Simulation summary

GaAuSe<sub>2</sub> (No. 9) by r2SCAN+rVV10 => electron effective mass at 8° from the normal to the bc plane 0.22 mₑ, m<sub>e</sub>* at 8° from c 0.33 mₑ, m<sub>e</sub>*[010] 0.34 mₑ
VTiSe<sub>3</sub> (No. 148) by r2SCAN => electron effective mass in the ab plane 2.6 mₑ, electron effective mass along [001] 2.0 mₑ
Np<sub>3</sub>KO<sub>9</sub> (No. 6) by r2SCAN => m<sub>e</sub>*[010] 1.0 mₑ, electron effective mass along [101] 1.8 mₑ
CdSr<sub>2</sub>BaO<sub>4</sub> (No. 63) by r2SCAN => electron effective mass along [001] 0.42 mₑ, electron effective mass m<sub>e</sub>* along the a direction 0.46 mₑ, m<sub>e</sub>*[010] 0.50 mₑ
Li<sub>2</sub>PtO<sub>6</sub>H<sub>6</sub> (No. 14) by r2SCAN => m<sub>e</sub>*[010] 1.1 mₑ, electron effective mass m<sub>e</sub>* along the a direction 1.6 mₑ
BaCo<sub>2</sub>As<sub>2</sub>O<sub>8</sub> (No. 2) by r2SCAN+U => m<sub>e</sub>* at 2° from c 0.41 mₑ, m<sub>e</sub>* at 16° from the (010) plane normal 0.45 mₑ, m<sub>e</sub>* at 18° from a 0.51 mₑ
MnCsF<sub>4</sub> (No. 85) by r2SCAN+U => electron effective mass in the ab plane 4.0 mₑ, electron effective mass along [001] 3.6 mₑ
C13H12N2O4S2 (P-1) by r2SCAN+rVV10 => m<sub>e</sub>* at 3° from a 13 mₑ, conduction-band effective mass at 8° from the normal to the (001) plane 30 mₑ
PdCsHBr<sub>6</sub> (No. 2) by r2SCAN+rVV10 => m<sub>e</sub>* at 3° from c 0.24 mₑ, electron effective mass at 21° from the normal to the bc plane 1.4 mₑ, electron effective mass m<sub>e</sub>* at 9° to [1−10] 3.2 mₑ
HgAu<sub>2</sub>Ba<sub>2</sub>H<sub>6</sub> (No. 12) by r2SCAN => m<sub>e</sub>* at 2° from c 0.25 mₑ, m<sub>e</sub>*[010] 0.53 mₑ, electron effective mass at 2° from the normal to the bc plane 2.8 mₑ
Ca<sub>3</sub>Br<sub>5</sub>Cl (No. 65) by r2SCAN+rVV10 => electron effective mass along [001] 0.55 mₑ, electron effective mass m<sub>e</sub>* along the a direction 0.96 mₑ, m<sub>e</sub>*[010] 1.5 mₑ
Na2TiPoO6 (R3) by r2SCAN => electron effective mass in the ab plane 0.53 mₑ, electron effective mass along [001] 7.0 mₑ
SiHTe (No. 12) by r2SCAN+rVV10 => m<sub>e</sub>*[010] 0.27 mₑ, m<sub>e</sub>* at 3° from c 0.54 mₑ, electron effective mass at 3° from the normal to the bc plane 1.5 mₑ
LaBaAsO (No. 26) by r2SCAN+rVV10 => electron effective mass m<sub>e</sub>* along the a direction 0.31 mₑ, electron effective mass along [001] 0.34 mₑ, m<sub>e</sub>*[010] 0.70 mₑ
NbTaK<sub>2</sub>O<sub>6</sub> (No. 99) by r2SCAN => electron effective mass in the ab plane 0.31 mₑ, electron effective mass along [001] 11 mₑ
Zr<sub>3</sub>Ca<sub>2</sub>O<sub>8</sub> (No. 12) by r2SCAN => m<sub>e</sub>* at 8° from c 0.75 mₑ, m<sub>e</sub>*[010] 1.1 mₑ, electron effective mass at 8° from the normal to the bc plane 3.1 mₑ